Simulation summary

| formula | case | theory | remark | result |
|---|---|---|---|---|
| c-Si | Bi_Si–Te_Si, energetically preferred configuration in each charge state | HSE06 | the pair may not be bound; a charge isn't stable at this strain | strain-induced change in formation energy of the defect in charge state +3 with the Fermi level at the valence band maximum, most favourable orientation, (001) biaxial strain of -2% 725 meV; strain-induced change in formation energy of the defect in charge state +3 with the Fermi level at the valence band maximum, most favourable orientation, (001) biaxial strain of +2% 52 meV |
| α-Ge | Ga_Ge–v_Ge, energetically preferred configuration in each charge state | HSE06 | it may have changed its form | strain-induced change in formation energy of the defect in charge state -2 with the Fermi level at the valence band maximum, most favourable orientation, (001) biaxial strain of -2% -633 meV |